Crystal & Symmetry & Method & Calculated bandgap [eV] \\
\hline
BaLaN$_{3}$Nb$_{2}$O$_{3}$ & R3, rhombohedral & HSE & 1.98 \\
Ag$_{2}$FNb$_{3}$S$_{5}$ & P6$_{3}$cm, hexagonal & r2SCAN+rVV10 & 0.42 \\